Computed values

| formula | space group | system | functional | extinction ratio of the wire-grid polariser at a wavelength of 354 nm [dB] | TM transmittance of the wire-grid polarizer at 354 nm [%] |
|---|---|---|---|---|---|
| RbTbSe$_2$ | No. 166 | gap: HSE06, wavelength: 354, period: 100, width: 30, height: 150 | Meep, on r2SCAN with the gap of HSE06 | 3.7 | 90 |